Simulation summary

Experimentally, unstrained MnS (Fm-3m) has a density of 4 g/cm³. According to PBEsol, MnS (Cmc21) (+1% uniaxial strain along [001]) has a cell length a of 3.805 Å, a unit-cell edge length b of 6.380 Å, a unit cell dimension c of 6.384 Å, a density of 3.729 g cm⁻³, an average distance from each atom to its closest neighbor of 2.315 Å and a minimum first-shell distance around Mn of 2.315 Å.
At the PBE level, C2Mn5ScSn2 (I4/mmm) shows a cell length a of 5.704 Å, a unit cell dimension c of 8.600 Å, a density of 6.896 g cm⁻³ and an average distance from each atom to its closest neighbor of 2.212 Å.